Computed values

## hydroxylated anatase TiO2(001) (4.7 terminal OH nm⁻²), reaction O-H* + HfCl4 → O-HfCl3* + HCl (first ligand exchange), lateral cell area of 1.28 nm²
transition-state theory on r2SCAN+rVV10 results
remark: this method missed its lab check on barriers; a lower path may exist
lg(k/s⁻¹), adsorbed state → TS, at 100 °C: 3.4
lg(k/s⁻¹), adsorbed state → TS, at 200 °C: 5.4
lg(k/s⁻¹), adsorbed state → TS, at 300 °C: 6.7
lg(k/s⁻¹), adsorbed state → TS, at 400 °C: 7.6

## α-cristobalite SiO2(101) with 4.9 single Si-OH groups per nm², reaction O-Hf(NEtMe)3* + glycol → O-Hf(NEtMe)2(OCH2CH2OH)* + HNEtMe (co-reactant's ligand exchange; following O-H* + Hf(NEtMe)4 → O-Hf(NEtMe)3* + HNEtMe; the grafted Hf is bonded to one O and one OH of the surface), lateral cell area of 1.63 nm²
transition-state theory on HSE06-D3(BJ)//r2SCAN+rVV10 results
remark: r2SCAN+rVV10 missed its lab check on barriers
lg(k/s⁻¹), adsorbed state → TS, at 100 °C: 9.6
lg(k/s⁻¹), adsorbed state → TS, at 200 °C: 10.2
lg(k/s⁻¹), adsorbed state → TS, at 300 °C: 10.6
lg(k/s⁻¹), adsorbed state → TS, at 400 °C: 10.8